DFT results

Q: What does r2SCAN give for CaNi2As2 in I4/mmm?
A: The bulk resistivity × MFP, c direction is 9.364 10⁻¹⁶ Ω m².

Q: What does PET-MAD-S 1.6 (machine-learned potential) give for LiVF6 in Fm-3m?
A: The average volume per atom is 14 Å^3/atom.